Simulation summary

With r2SCAN, we obtain for Heᵢ in Ta₂N in P3̄1m (other low-energy He position, 4 Ta + 1 N coordination, distance to nearest ideal Ta site 1.72 Å) (remark: not checked against measurements) an energy relative to the most stable r2SCAN site (He with 3 Ta and 3 N neighbors) excluding zero-point energy of 0.10 eV. With RPBE on rescaled r2SCAN geometries, we obtain for Cᵢ in TaN in P6̄2m (another low site, C takes a site of N and pushes that atom out, C next to 5 Ta, host N displaced off the lattice sites, 0.02 Å from the nearest ideal N site, displaced host atom 3.9 Å away) (remark: not checked against measurements; the lowest interstitial has a host atom off its site, which may take a high barrier to reach) an energy above the r2SCAN most stable configuration, 5-fold Ta-coordinated C with host N shifted from its lattice positions, ZPE not included of 0.04 eV. With RPBE on rescaled r2SCAN geometries, we obtain for Oᵢ in Ti₃SiC₂ in P6₃/mmc (other low-energy O position, 3 Si + 2 Ti coordination, distance to nearest ideal Si site 1.77 Å) (remark: not checked against measurements; the lowest interstitial has a host atom off its site, which may take a high barrier to reach) an energy above the r2SCAN most stable configuration, 6-fold Ti-coordinated O with host C shifted from its lattice positions, ZPE not included of 0.02 eV. With PBEsol on rescaled r2SCAN geometries, we obtain for Pᵢ in TiSi₂ in Fddd (other low-energy position, P in place of a host Si pushed off-site, P neighbors Ti ×5 and Si ×6, P offset 0.00 Å from the nearest regular Si lattice site) (remark: not checked against measurements; the lowest interstitial has a host atom off its site, which may take a high barrier to reach) a relative energy E_rel with respect to the site most favoured by r2SCAN (P with 5 Ti and 9 Si neighbours, host Si pushed off its lattice site, no zero-point correction) of 0.01 eV. Calculations on Clᵢ in IrO₂ in P4₂/mnm (other low-energy position, Cl in place of a host O pushed off-site, Cl neighbors Ir ×3 and O ×4, Cl offset 0.26 Å from the nearest regular O lattice site) with r2SCAN+rVV10 on rescaled r2SCAN geometries (remark: not checked against measurements) yield a relative energy E_rel with respect to the site most favoured by r2SCAN (Cl with 3 Ir and 2 O neighbours, host O pushed off its lattice site, no zero-point correction) of 0.06 eV. With PBEsol on rescaled r2SCAN geometries, we obtain for interstitial O in NiSi in Pnma (another low site, O next to 3 Si, host Ni displaced off the lattice sites, 1.17 Å from the nearest ideal Ni site) (remark: not checked against measurements) an energy relative to the most stable r2SCAN site (O with 1 Si and 3 Ni neighbors) excluding zero-point energy of -0.10 eV. Calculations on Clᵢ in Al₃Ni₂ in P3̄m1 (another low-lying site, Cl displaces Ni and occupies its site, adjacent to 4 Al (host Ni off the lattice sites), 0.69 Å from the nearest ideal Ni site) with r2SCAN (remark: not checked against measurements; the lowest interstitial has a host atom off its site, which may take a high barrier to reach) yield an energy above the r2SCAN most stable configuration, 4-fold Al-coordinated Cl with host Ni shifted from its lattice positions, ZPE not included of 0.01 eV.